First-principles data

GGA-PBE predicts that elpasolite Cs2LiLuCl6 has a crystallographic density D_x of 3.763 g/cm³, an average nearest-neighbor distance of 2.825 Å, a unit-cell parameter a of 10.53 Å and a ⟨d⟩ from the Lu site to its 6 NNs of 2.591 Å. As measured, it has a = 10.409 Å (elpasolite).
DFT-LDA predicts that baddeleyite-type TaNO (under uniaxial strain of +1.5% in the [100] direction, other dimensions fixed) (remark: doubtful) has a directionally averaged hole effective mass (harmonic mean) of 1.180 mₑ.
DFT-LDA predicts that α-cristobalite-like carbon dioxide has a computed direct band gap of 6.692 eV.
GGA-PBEsol predicts that Ag2AuSn (P3m1, no. 156) has a heat of formation of 0.06 eV/atom.
GGA-PBE predicts that ZrHfO4 (I-4m2, no. 119) has an electron effective mass of 0.66 mₑ.
rev-vdW-DF2 predicts that ScGe2SbSe5 (P3m1, no. 156) (under uniaxial strain of +3% in the [1-100] direction, other dimensions fixed) has a computed bandgap of 0.63 eV.
GGA-PBE gives GeSiO4 (Cc, no. 9) (biaxially strained by -1.6% in the (001) plane) a strain energy E_s of 2.182 meV atom⁻¹ and a half-trace of the in-plane stress tensor (compression negative) of -1.100 GPa.
optB88-vdW gives LiSr4Mg (I422, no. 97) (remark: doubtful: it includes the strain energy of another functional's geometry) a heat of formation of -0.04 eV/atom.
r²SCAN gives CoZr3Ni2Si3 (P3m1, no. 156) a DOS near E_F (about ±0.2 eV) of 0.545 states/eV per atom.
GGA-PBEsol predicts that NiAuIn2 (P2/m, no. 10) (biaxially strained by +1.5% in the (100) plane) has a longest In–neighbour distance in the first coordination sphere of 2.952 Å and a strain perpendicular to the (100) plane of -1.503 %.
GGA-PBE gives Sr2HfZrO6 (Amm2) (remark: doubtful) an electron effective mass of 0.59 mₑ.
optB88-vdW gives CaIn2 (P63/mmc) a heat of formation of -0.47 eV/atom.
r²SCAN predicts that In5GaSb6 (C2/m, no. 12) (under +3.6% shear between [010] and [001]) has a computed bandgap of 0.00 eV.
GGA-PBE gives NbMoTe3 (P2_1/m, no. 11) (fixed NbMoSe3 cell) a DOS near E_F (about ±0.2 eV) of 0.526 states/eV per atom.
GGA-PBEsol predicts that Al2AsP (R3m, no. 160) has a heat of formation of -0.50 eV/atom.
revPBE gives HfSiC2 (P3m1, no. 156) (remark: doubtful: it includes the strain energy of another functional's geometry) a heat of formation of -0.11 eV/atom.